Simulation summary

| Crystal | Symmetry | Case | Functional | Remark | C_Q(⁷⁵As) [MHz] |
|---|---|---|---|---|---|
| zinc-blende GaAs | F-43m | tin dopant on a gallium site next to the gallium vacancy, charge -1, spin 1/2, about C1 symmetry, nucleus: As with 4 Ga at 2.45 to 2.48 Å, 4.07 Å from the atom with the most spin, the lower in isotropic coupling's size of 2 such | PBEsol on HSE06 geometries | probably depends on the cell's size; sensitive to the k-mesh; rough, as it's sensitive to the k-mesh | 7.93 |